Calculated properties

LaCo2GeP [I4mm] by DFT-r2SCAN → average volume per atom 16.3 Å3/atom